Simulation summary

Q: What does r2SCAN + T-matrix and Boltzmann transport give for Sb_Si in β-trisilicon tetranitride (+1 charge state, 1 × 10²⁰ defects per cm³, excluding scattering by free carriers, isotropic average) (remark: this method missed its lab check on dopants that give free carriers; the defect's scattering is probably a little low; may not be converged in the phonon mesh; this method makes the pure crystal's conductivity far too high)?
A: The thermal resistivity increment ΔW (300 K) is 9.1 m K/kW.